Calculated properties

Compound & Space group & Theory & Calculated onset–gap separation (E$_{onset}$ − E$_{gap}$) [eV] & Direct-transition absorption onset at α = 10 × 10⁴ cm⁻¹ [eV] & Direct optical absorption coefficient α at λ = 589 nm [per μm] & Theoretical maximum power conversion efficiency of a 0.5 μm thick solar cell from direct absorption [%] \\
\hline
monoclinic Ba$_{4}$As$_{2}$O & #11 & r2SCAN+rVV10 shifted to the HSE06 gap & 0.25 & 1.95 & 19 & 25.8 \\